Computed values

According to DFT-r2SCAN, Gd2N (#164) has a volume per atom of 22.5 Å^3/atom.

According to DFT-r2SCAN, PdB5P7O26 (P2) has a volume per atom of 11.3 Å^3/atom.